DFT results

Within r2SCAN, chlorine substituted for aluminum at the coincidence interface of RhAl(110) and oxygen-terminated alpha-quartz SiO₂(0001) (interfacial solute density of one atom per 1.25 nm², 10:6 surface cells in coincidence at 0°, SiO₂ side strained by 0.9% and -1.1%) (remark: not checked against measurements; an idealized interface, with no sites tried inside the SiO2; the partner has distorted; a lower structure may exist; a lower, rearranged form isn't counted; the conductor would break within itself first; the fracture surfaces are metastable; the bare oxygen-rich face may have a lower form) is found to have a fracture-surface segregation energy of a substitutional solute relative to bulk RhAl, solute on the RhAl side (negative if bound) of -6.82 eV.